Simulation summary

Task: estimate the PET-OMAD-S (machine-learned potential) result for Ge3Sn6C in R3m (at 3 GPa).
Answer: lowest optical-branch frequency at the BZ center (negative for an imaginary mode) 21.83 cm⁻¹

Q: What does HSE06 give for Y3C in R-3c?
A: The calculated bandgap is 0.00 eV.